Simulation summary

a-InGaZnO₄ (cooling rate 270 K/ps), O atom (bonded to 1 In, 1 Ga and 1 Zn at 1.84 to 2.13 Å) (the lower in coupling of 2 such), quenched, defect-free, sample ID 5; r2SCAN (remark: such values missed their lab check; a learned potential made the glass); oxygen-17 quadrupolar coupling C_Q 4.98 MHz; quadrupolar asymmetry 0.22